Calculated properties

With TASK, we obtain for oxygen vacancy near the SiO$_{2}$/Si(110) interface (at a depth of 4.7 Å in amorphous SiO$_{2}$ from interface 2, 2-fold coordinated by Si) (remark: one site in one model; shallow levels aren't counted) a stable charge across the gap of Si of 0.00 e.